Computed values

We ran PBE0 on monoclinic BiSb₃SeTe₅ (space group Cm, no. 8) and found that its calculated band gap is 0.74 eV.